Computed values

At the transition-state theory with Eckart tunneling on CCSD(T)//ωB97X-D3(BJ) level, the gas-phase reaction BBr3 + CH3OH → BBr2OCH3 + HBr (remark: the same calculation in ωB97M-V missed its lab check on rates; its basis overbinds saddles with such heavy atoms, so the barrier is probably too low) shows a decadic logarithm of the reaction rate constant in cm³ per molecule per second at 100 °C in the high-pressure limit of -15.9, a decadic logarithm of the reaction rate constant in cm³ per molecule per second at 200 °C in the high-pressure limit of -15.6, a decadic logarithm of the reaction rate constant in cm³ per molecule per second at 300 °C in the high-pressure limit of -15.3 and a decadic logarithm of the reaction rate constant in cm³ per molecule per second at 400 °C in the high-pressure limit of -15.1.

At the transition-state theory with Eckart tunneling on PBE0-D3(BJ)//ωB97X-D3(BJ) level, the gas-phase reaction CoCp(CO)2 + Si(OH)4 → Co(OSi(OH)3)(CO)2 + CpH (second reactant: a molecular model of a silanol, in a model with no Si-H; surface modeled: silica) (remark: not checked against measurements; needs a change of spin, so may be far slower) shows a log10(k∞/cm³ molecule⁻¹ s⁻¹) at 100 °C on the triplet surface of -25.4, a log10(k∞/cm³ molecule⁻¹ s⁻¹) at 200 °C on the triplet surface of -23.0, a log10(k∞/cm³ molecule⁻¹ s⁻¹) at 300 °C on the triplet surface of -21.4 and a log10(k∞/cm³ molecule⁻¹ s⁻¹) at 400 °C on the triplet surface of -20.3.

According to transition-state theory with Eckart tunneling on r2SCAN-D4//ωB97X-D3(BJ), the gas-phase reaction Si(CH3)3(OCH3) + Si(OH)(NH2)3 → Si(CH3)3(OSi(NH2)3) + CH3OH (second reactant: a molecular model of a silanol on nitride; surface modeled: silicon nitride) (remark: not checked against measurements) has a decadic logarithm of the reaction rate constant in cm³ per molecule per second at 100 °C in the high-pressure limit of -31.2, a decadic logarithm of the reaction rate constant in cm³ per molecule per second at 200 °C in the high-pressure limit of -28.2, a decadic logarithm of the reaction rate constant in cm³ per molecule per second at 300 °C in the high-pressure limit of -26.2 and a decadic logarithm of the reaction rate constant in cm³ per molecule per second at 400 °C in the high-pressure limit of -24.8.

At the transition-state theory with Eckart tunneling on CCSD(T)//ωB97X-D3(BJ) level, the HfCl3 + SiH3Cl abstraction channel of the gas-phase HfCl4 + SiH3 reaction (remark: not checked against measurements; strong spin-orbit coupling is left out; its basis overbinds saddles with such heavy atoms, so the barrier is probably too low) shows a decadic logarithm of the reaction rate constant in cm³ per molecule per second at 100 °C in the high-pressure limit of -18.4, a decadic logarithm of the reaction rate constant in cm³ per molecule per second at 200 °C in the high-pressure limit of -17.2, a decadic logarithm of the reaction rate constant in cm³ per molecule per second at 300 °C in the high-pressure limit of -16.5 and a decadic logarithm of the reaction rate constant in cm³ per molecule per second at 400 °C in the high-pressure limit of -15.9.

At the transition-state theory with Eckart tunneling on ωB97M-V//ωB97X-D3(BJ) level, the gas-phase protolysis Pt(acac)2 + HCl → Pt(acac)Cl + Hacac (Hacac: acetylacetone (enol), acac: acetylacetonate) (remark: this method missed its lab check on rates) shows a decadic logarithm of the reaction rate constant in cm³ per molecule per second at 100 °C in the high-pressure limit of -28.0, a decadic logarithm of the reaction rate constant in cm³ per molecule per second at 200 °C in the high-pressure limit of -24.8, a decadic logarithm of the reaction rate constant in cm³ per molecule per second at 300 °C in the high-pressure limit of -22.7 and a decadic logarithm of the reaction rate constant in cm³ per molecule per second at 400 °C in the high-pressure limit of -21.2.

According to transition-state theory with Eckart tunneling on PBE0-D3(BJ)//ωB97X-D3(BJ), the vapor-phase ligand metathesis of WOF4 with BH3 giving WH(O)F3 and BH2F (remark: not checked against measurements; in ωB97M-V at 300 °C it's limited by collisions, so only an upper bound; overstated, as the saddle lies below the reactants; a second search found a slower path, over a saddle) has a decadic logarithm of the reaction rate constant in cm³ per molecule per second at 100 °C in the high-pressure limit of -9.3, a decadic logarithm of the reaction rate constant in cm³ per molecule per second at 200 °C in the high-pressure limit of -9.4, a decadic logarithm of the reaction rate constant in cm³ per molecule per second at 300 °C in the high-pressure limit of -9.6 and a decadic logarithm of the reaction rate constant in cm³ per molecule per second at 400 °C in the high-pressure limit of -9.9.

At the transition-state theory with Eckart tunneling on PBE0-D3(BJ)//ωB97X-D3(BJ) level, the gas-phase ligand exchange Pt(CH3)3Cp + AlH3 → PtH(CH3)2Cp + AlH2(CH3) (remark: not checked against measurements) shows a decadic logarithm of the reaction rate constant in cm³ per molecule per second at 100 °C in the high-pressure limit of -19.4, a decadic logarithm of the reaction rate constant in cm³ per molecule per second at 200 °C in the high-pressure limit of -18.4, a decadic logarithm of the reaction rate constant in cm³ per molecule per second at 300 °C in the high-pressure limit of -17.8 and a decadic logarithm of the reaction rate constant in cm³ per molecule per second at 400 °C in the high-pressure limit of -17.2.

According to transition-state theory with Eckart tunneling on CCSD(T)//ωB97X-D3(BJ), the homogeneous gas reaction in which Co(CH2CHCH2)(CO)2 oxidatively adds HCl to afford CoH(CH2CHCH2)Cl(CO)2 (remark: the same calculation in ωB97M-V missed its lab check on rates; a large T1 diagnostic; may be far slower at low pressure; its basis overbinds saddles with such heavy atoms, so the barrier is probably too low) has a decadic logarithm of the reaction rate constant in cm³ per molecule per second at 100 °C in the high-pressure limit of -16.4, a decadic logarithm of the reaction rate constant in cm³ per molecule per second at 200 °C in the high-pressure limit of -15.7, a decadic logarithm of the reaction rate constant in cm³ per molecule per second at 300 °C in the high-pressure limit of -15.2 and a decadic logarithm of the reaction rate constant in cm³ per molecule per second at 400 °C in the high-pressure limit of -14.9.